DFT results

RPBE-D3//r2SCAN+rVV10 run on Si0.5Ge0.5(100)-(2×1) with Cl-capped dimers (one Cl per dimer atom) and adsorbed SiH2Cl2, coverage 0.82 per nm², intact (remark: not checked against measurements; one random arrangement of the alloy) finished: electronic adsorption energy ΔE_ads, exothermic negative = -0.23 eV
RPBE-D3//r2SCAN+rVV10 run on AlEt3 adsorbed on fluorinated monoclinic ZrO2(-111), with 18.0 F per nm², coverage 0.75 per nm², intact (remark: not checked against measurements; partly dissociated, with a bond stretched by over 18%; counts from the monomer, though the vapour can be largely dimers; the surface is metastable, as it has a lower form; a bond of the surface opens) finished: electronic adsorption energy ΔE_ads, exothermic negative = -0.69 eV